| Formula | Space group | System | Functional | Remark | Result |
|---|---|---|---|---|---|
| Al(111)/w-AlN(0001)/Al(111) capacitor in short circuit | - | 8 cation layers, fcc aluminum pseudomorphic to the film, single ferroelectric domain, abrupt junctions | r2SCAN+rVV10 | not checked against measurements; an electrode reconstructed | out-of-plane zero-field polarization of the structure in the film's middle (counted from the layered hexagonal structure) 135.6 μC/cm²; electric displacement field in the film's middle 135.8 μC/cm²; out-of-plane strain in the film's middle (relative to the bulk at the same in-plane lattice) 0.0 % |
| rhombohedral ZnInGaO4 | R3m | W substitutional on Ga, μ_i = μ_i(pure element) for every species | rev-vdW-DF2 with HSE06 band edges | an unsure finite-size correction; not checked against measurements | formation energy with Fermi level in mid gap -0.87 eV; most stable charge with Fermi level in mid gap 3 e |
| amorphous SiO2 | - | reaction Si-O + HBr → Si-Br + H-O of one molecule with one Si-O bond, at the bond with the lowest transition state found | PBE0-D3(BJ) on r2SCAN+rVV10 geometries | barely checked against measurements; a learned potential made the glass; probably about 0.2 eV too low, to judge by coupled cluster on molecules | activation barrier (from the molecule's lowest state beside the bond) 0.88 eV |
| hydrogen-passivated silicon (001) 2×1 surface at +1.5% strain parallel to the surface | - | reaction Ge2H6(g) + H* → GeH3* + GeH4(g) (exchange with a surface group; the molecule's Ge atom gives one of its own H atoms to the leaving group, and takes the surface's) at a surface Si atom, 2.44 nm² slab cell | transition-state theory on r2SCAN+rVV10 | not checked against measurements | log10 of the rate constant of crossing the barrier in s⁻¹ (from the adsorbed state, 800 °C) 6.4; log10 of the rate constant of crossing the barrier in s⁻¹ (from the adsorbed state, 1000 °C) 7.6 |
| SiI2CH2CHCH2 on the Si-terminated PtSi(011) surface (axes b < a < c) | - | - | rev-vdW-DF2 | - | shortest bond from adsorbate C to surface Si 1.95 Å; shortest bond from adsorbate Si to surface Pt 2.37 Å; shortest bond from adsorbate I to surface Si 2.70 Å; longest C-C bond length within the adsorbate 1.57 Å; C-Si bond length within the adsorbate 1.92 Å; longest Si-I bond length within the adsorbate 2.68 Å |
| reaction Mo((CH3)3CN)2(N(CH3)2)2* + O* → Mo(CH3C(CH2)(CH3)N)((CH3)3CN)(N(CH3)2)2* + OH* on Mo(321) | - | - | RPBE//rev-vdW-DF2 | - | activation barrier from the separately adsorbed reactants 2.38 eV |
| first transition state in the aqueous cleavage of the Sn-O bond of Sn(CH3)(OH)2-OSn(OH)2CH3 (a cluster model of a tin-oxo resist) by H2SO4 | - | 3 further explicit waters, etchant at 1 mol/L, its parts already together, a path on which the metal first binds the new group; at this point: Sn-O forms | B3LYP-D4/C-PCM | - | Sn-O distance (bond to the leaving group) 2.128 Å; magnitude of the imaginary frequency 53 cm-1; Sn-O distance (forming bond) 2.808 Å; angle between the forming bond and the bond to the leaving group 60 degrees |
| gaseous chlorodiethylaluminium (AlEt2Cl) | - | Cl atom (bonded to Al), gas phase, single molecule | HSE06 ΔSCF on r2SCAN+rVV10 geometries | its lab check passed, but lacked some of these elements | core-level Cl 2p3/2 binding energy (from the vacuum level, calibrated to one measured line) 205.22 eV; core-level Cl 2p3/2 binding-energy shift (relative to Cl bonded to H in gaseous HCl) -2.17 eV |
| O segregated to the coincidence interface between W(001) and TiN(001) | - | 0.80 nm² of interface per solute atom, surface cell ratio 8:9, relative rotation 45°, residual TiN strain -0.2% / -0.2% | DFT-r2SCAN | this method missed its lab check; an idealized interface, with no sites tried inside the TiN | Rice-Wang change in the work of separation per solute atom (negative if embrittling) (solute on the W fracture surface) -1.45 eV; change in the work of separation per area (solute on the W fracture surface) -0.29 J/m² |
| gas-phase reaction MoCl2(NH2)3 → MoCl(NH2)3 + Cl | - | - | a collision-limit estimate on CCSD(T)//PBE0-D3(BJ) | not checked against measurements; a ground state's spin is unsure | log10 of an upper bound on the high-pressure rate constant in s⁻¹ (200 °C) -18.0; log10 of an upper bound on the high-pressure rate constant in s⁻¹ (300 °C) -11.7; log10 of an upper bound on the high-pressure rate constant in s⁻¹ (400 °C) -7.3 |
| Se⁺ + S + 2e⁻ channel of gas-phase SeS electron ionization | - | - | PBE0-D3(BJ)//ωB97X-D3(BJ) | not checked against measurements | thermochemical threshold energy at 0 K 13.71 eV |
| monoclinic HfO2 | - | Tc substitutional on Hf, M_tot = 2 μ_B at q = +1, M_tot = 3 μ_B at q = 0 | DFT-r2SCAN | such barriers missed their lab check, and real ones can be far lower | Marcus capture barrier (electron capture at charge +1) 0.66 eV |
| the gas-phase dissociative electron attachment e⁻ + RhMeCl → RhCl + CH3⁻ | - | - | B2GP-PLYP-D3(BJ)//ωB97X-D3(BJ) | not checked against measurements | thermochemical threshold energy at 0 K 2.19 eV |
| W(110) (bare) versus SiOCH, represented by methylated amorphous SiO2 with 2.8 Si–CH3 and 1.4 OH per nm² | - | initial uptake of pentakis(dimethylamido)tantalum after the inhibitor acetic acid (100 Pa; a full layer wherever it stays), gas-phase precursor at a pressure of 10 Pa | transition-state theory on optB88-vdW//r2SCAN+rVV10 (no better than guessing on published processes) | r2SCAN+rVV10 missed its lab check on sticking probabilities; first steps on ideal surfaces, not a film's selectivity; one patch of a glass that a learned potential made; the slab may have a lower form; this approach missed its lab check on selectivity; uptake on W(110) is rough | log10 of the uptake rate on W(110) over that on SiOCH (150 °C) -83.4; log10 of the uptake rate on W(110) over that on SiOCH (250 °C) -68.3; log10 of the uptake rate on W(110) over that on SiOCH (350 °C) -58.0 |
| HfO2 (polar orthorhombic Pca2₁) doped with Y on 12.5% of the cation sublattice and charge-balanced by vacancies on 3.12% of O sites | - | fully relaxed, single Hf28Y4O62 SQS | r2SCAN+rVV10 | - | volume per cation site 33.86 Å³; mean polar displacement of the anions from their fluorite sites 0.241 Å |
| tetragonal Nb4N3 | I4/mmm | Cu diffusing by the vacancy mechanism, replacing niobium, with a niobium-site vacancy as its partner | PBEsol on r2SCAN geometries | the same calculation in r2SCAN missed its lab check | activation energy of diffusion at a fixed vacancy concentration 3.22 eV |
| HfO2 (polar orthorhombic Pca2₁) doped with Y on 6.25% of the cation sublattice and charge-balanced by vacancies on 1.56% of O sites | - | (001) film, ε_xx = ε_yy = -3%, single SQS cell (Hf30Y2O63) | r2SCAN+rVV10 | - | mean Bader charge of Y 2.23 e; mean Bader charge of Hf 2.72 e; mean Bader charge of O -1.36 e |
| amorphous indium gallium zinc oxide with an atomic ratio of In:Ga:Zn = 2:1:1 | - | O atom (bonded to 3 In and 1 Zn at 2.12 to 2.37 Å), no defects, quench #5 | LAK on r2SCAN geometries | such values missed their lab check; a learned potential made the glass | quadrupole coupling C_Q of ¹⁷O -3.01 MHz |
| 3C-SiC | F-43m | B on C's site, charge -1, no free-carrier scattering, 1e20 defects/cm³ | PBEsol (partly with r2SCAN force constants) + T-matrix and Boltzmann transport | the same calculation in r2SCAN missed its lab check on dopants that give free carriers; the change in the bonds probably reaches beyond the atoms calculated | lattice thermal conductivity at 300 K (with only the defect's mass change) 482 W/(m K) |
| amorphous In-Ga-Zn oxide (In:Ga:Zn = 1:2:1) | - | O atom (bonded to 1 In, 1 Ga and 1 Zn; to 2 In and 1 Ga without the defect; 2.75 Å from the defect) at an O vacancy holding two H (charge +2; as one H on metal and a hydroxyl; the missing O was bonded to 2 In, 1 Ga and 1 Zn; nearest metals Zn at 2.0 Å, Ga at 2.1 Å, In at 2.5 Å, In at 2.9 Å and Ga at 3.2 Å) | HSE06 on r2SCAN geometries | such values missed their lab check; a learned potential made the glass | quadrupole coupling C_Q of ¹⁷O 3.69 MHz |
| H adatom on acetylacetonate-covered Ir(111) (1.9 ligands nm⁻²) | - | 1.61 nm² cell, acac: acetylacetonate | rev-vdW-DF2 | this method missed its lab check on clean surfaces; the clean surface's cell may differ in width | change in adsorption energy from the clean surface (positive if weaker) 0.02 eV |
| Ru(0001) (bare) versus SiOCH, represented by methylated amorphous SiO2 with 2.8 Si–CH3 and 1.4 OH per nm² | - | initial uptake of tricarbonyl(trimethylenemethane)ruthenium after the inhibitor 2,2,6,6-tetramethyl-3,5-heptanedione (enol) (100 Pa; a full layer wherever it stays), gas-phase precursor at a pressure of 10 Pa | transition-state theory on rev-vdW-DF2//r2SCAN+rVV10 (no better than guessing on published processes) | this method missed its lab check on sticking probabilities; first steps on ideal surfaces, not a film's selectivity; one patch of a glass that a learned potential made; the limits are for a further step that takes 1 s or no time; the slab may have a lower form; this approach missed its lab check on selectivity; uptake on Ru(0001) is rough; uptake on SiOCH may be too low | lower limit of log10 of the uptake rate on Ru(0001) over that on SiOCH (250 °C) -10.8; lower limit of log10 of the uptake rate on Ru(0001) over that on SiOCH (350 °C) -9.1; upper limit of log10 of the uptake rate on Ru(0001) over that on SiOCH (250 °C) -8.4; upper limit of log10 of the uptake rate on Ru(0001) over that on SiOCH (350 °C) -5.0 |
| cubic La4Rh3 | I-43d | r2SCAN-optimized geometry | LAK + Boltzmann transport with a constant mean free path | not checked against measurements | transverse orbital magnetoresistance Δρ/ρ (averaged over three axes, with field times mean free path at 100 T nm) 2.6 %; transverse orbital magnetoresistance Δρ/ρ (averaged over three axes, with field times mean free path at 1000 T nm) 62 %; longitudinal orbital magnetoresistance Δρ/ρ (averaged over three axes, with field times mean free path at 100 T nm) 1.4 %; longitudinal orbital magnetoresistance Δρ/ρ (averaged over three axes, with field times mean free path at 1000 T nm) 14 % |
| clean Ru(0001) | - | reaction BuNH2 → C4H10N* + H* (by C-H scission; BuNH2 = butylamine), in-plane cell area 1.01 nm², pressure of the gas 10 Pa | transition-state theory on r2SCAN+rVV10 | this method missed its lab check on sticking probabilities; assumes that the H is carried off | log10 of the net rate per site in s⁻¹, ignoring competing reactions (150 °C) 4.5; log10 of the net rate per site in s⁻¹, ignoring competing reactions (250 °C) 4.4; log10 of the net rate per site in s⁻¹, ignoring competing reactions (350 °C) 4.4; log10 of the net rate per site in s⁻¹, ignoring competing reactions (450 °C) 4.4 |